| crystal | symmetry | theory | remark | ΔEf [eV per atom] |
|---|---|---|---|---|
| H₂MgO₅Te | C2/c, No. 15 | PBE | doubtful: it includes the strain energy of another functional's geometry | -1.20 |
| BaGdSi₄ | Immm, No. 71 | SevenNet-0 (machine-learned potential) | doubtful: it relaxed to a cell whose proportions differ from the given one's by over 8% | -0.45 |
| Ca3GeS | Pm-3m | AM05 | - | -1.01 |
| GeRu₄Si₃ | R3, No. 146 | PBE | - | -0.51 |
| SnGe2C | P3m1 | r2SCAN+rVV10 | - | 0.47 |
| Co₄NiRh | Cm, No. 8 | PBE | - | 0.02 |
| Cu3Au-type Ag₃Au | - | PBE | - | -0.05 |
| HfO₄Sn | P4̄m2, No. 115 | revPBE | - | -2.31 |
| AlMn₂SbY₂ | Amm2, No. 38 | r2SCAN | doubtful | -0.53 |
| Hg2Mg4Se3Te3 | P3m1 | PET-MAD-S 1.6 (machine-learned potential) | - | -0.92 |
| CoNiRuSi₆ | P3m1, No. 156 | PBE | doubtful: it includes the strain energy of another functional's geometry | -0.33 |
| C₆NbTa₅ | P3̄m1, No. 164 | PET-OMAD-S (machine-learned potential) | - | -0.68 |